Simulation summary

crystal & system & theory & remark & result \\
\hline
a-InGaZnO (In:Ga:Zn = 1:3:2) & O atom (bonded to 1 In, 1 Ga and 2 Zn; 2.87 Å from the defect) at interstitial H (charge +1; as a hydroxyl; nearest metals Ga at 2.4 Å, In at 2.5 Å, In at 2.5 Å, Zn at 2.7 Å and Ga at 2.9 Å) & r2SCAN meta-GGA & such values missed their lab check; a learned potential made the glass & oxygen-17 quadrupolar coupling C_Q -3.58 MHz; η (EFG) 0.58 \\
OOH on the (111) surface of rhodium precovered with 6.0 chlorine atoms per nm² & 1.01 nm² surface supercell & rev-vdW-DF2 & this method missed its lab check on clean surfaces; an adsorbed state may be short-lived; a bond is so stretched that an adsorbate may be little more than its pieces; includes a transfer of charge that depends on the cell, and is probably overstated & change in adsorption energy relative to the clean surface (positive = weaker binding) 0.41 eV \\
a-InGaZnO (In:Ga:Zn = 3:1:1) & O atom (bonded to 4 In; 3.45 Å from the defect) at an O vacancy (charge 0; the missing O was bonded to 2 In and 2 Zn; nearest metals Zn at 1.4 Å, Zn at 1.5 Å, In at 2.4 Å, In at 2.6 Å and Zn at 3.6 Å) & HSE06 on r²SCAN geometries & such values missed their lab check; a learned potential made the glass & oxygen-17 quadrupolar coupling C_Q 3.91 MHz \\
a single Ir adatom at a B step (with a triangular microfacet) of fcc Co(111) & - & transition-state theory on RPBE & the same calculation in r2SCAN+rVV10 missed its lab check on barriers; the adatom is metastable, as it's lower once it enters or rearranges the surface; only a scale, as the barrier is under 3 kT & terrace site-to-site jump frequency per path at 250 °C 9.5e+10 s⁻¹; terrace site-to-site jump frequency per path at 400 °C 1.8e+11 s⁻¹ \\
monoclinic hafnia & Sn_Hf-Sr_Hf complex, ground-state configuration in each charge state & DD-r²SCAN & not checked against measurements & defect relaxation volume in charge state -2 at EF = E_VBM 16.9 Å3; relaxation volume of the defect with charge -2, electron chemical potential at the CBM 14.4 Å3; biaxial strain coefficient of the formation energy ((001) plane, tensile strain positive) in charge state -2, Fermi energy at the valence-band maximum -280 meV/%; dE^f/dε under [100] uniaxial tension, charge state -2, EF = EV -181 meV/% \\
α-cristobalite SiO2(101) with 4.9 single silanols per nm² & reaction O-WF5* + tBuOH → O-WF4(OtBu)* + HF (co-reactant's ligand exchange; following O-H* + WF6 → O-WF5* + HF; the grafted W is bonded to one O of the surface), 1.63 nm² cell & HSE06-D3(BJ)//r²SCAN+rVV10 & not checked against measurements & energy of adsorption of the unreacted species (exothermic taken as negative) -1.01 eV; overall reaction energy ΔE (isolated reactants → isolated products) -0.59 eV; reaction energy ΔEr before product desorption, referenced to the separated reactants -0.62 eV; desorption energy of the gaseous byproduct 0.03 eV \\
bare InAs(110) & recoil ejection of In from the surface, kick along the outward normal to the In atom, which has 3 In-As bonds to the surface and lies 0.72 Å below the highest atom, 1.57 nm² cell at 0 K, one trajectory after a recoil of 6.49 eV & r²SCAN molecular dynamics & - & site-projected magnetic moment of the In (atomic spheres) at 139.29 fs 0.01 μ_B; site-projected magnetic moment of the In (atomic spheres) at 162.51 fs 0.00 μ_B; site-projected magnetic moment of the In (atomic spheres) at 193.27 fs 0.00 μ_B; site-projected magnetic moment of the In (atomic spheres) at 227.64 fs 0.08 μ_B \\
bare (100) surface of TiN & ordered monolayer of the carboxylic acid C7H5F9O2 (R-COOH → RCOO* + ½ H2, R = 1H,1H,2H,2H-perfluorohexyl), 2-molecule cell, 3.2 molecules/nm² & r²SCAN+rVV10 on rev-vdW-DF2 geometries & not checked against measurements & ΔE_rxn per molecule (vs uncoated surface + gas, negative if favourable) -3.01 eV; substrate workfunction (WF) before SAM deposition 2.79 eV \\